Simulation summary

Within r2SCAN with semicore states, a Zn atom (bonded to 4 O at 1.92 to 2.07 Å) in amorphous InGaZnO₄ with a low mass density of 5.53 g cm⁻³ (defect-free, quenched sample 7) (remark: such values missed their lab check; a learned potential made the glass) is found to have a quadrupole coupling C_Q of ⁶⁷Zn of 20.4 MHz. A C atom (bonded to H and 2 C; one of 6 alike) of gaseous benzene (C6H6) (isolated molecule) was studied in HSE06 ΔSCF on r2SCAN+rVV10 geometries, where its core-level C 1s binding energy (from the vacuum level, calibrated to one measured line) equals 290.36 eV and its core-level C 1s binding-energy shift (relative to C bonded to 4 H in gaseous CH4) equals -0.48 eV. Within HISS, a Si dangling bond (backed by three Si, a centre of the Pb family) near the interface of SiO₂ on a Si(110) substrate (0.9 Å into the Si from interface 1, total charge 0, reaction: Si• + H2O → Si-OH + H) (remark: one path at one site in one model; the bonds that change differ from those named; the released atom ends up bonded, not free; not checked against measurements) is found to have an energy of the transition state relative to the neutral dangling bond alone and H2O in the gas of 1.05 eV and an energy of the final state relative to the neutral dangling bond alone and H2O in the gas of -0.05 eV. Within LC-ωPBE-D3(BJ)/SMD//B3LYP-D4, the Si–O bond-breaking step in the wet etching of SiO₂ (modeled by the Si(OSiH₃)F₂-OSiH₃ cluster) by aqueous HF with H₃PO₄ (3 further explicit waters, etchant at 1 mol/L, its parts already together, associative path) (remark: this method missed its lab check; in ωB97M-V/SMD it lies below a neighboring minimum, so is no barrier from that side) is found to have a Gibbs energy of the second transition state relative to the separated reactants (H transfer, 25 °C) of 32.0 kJ/mol.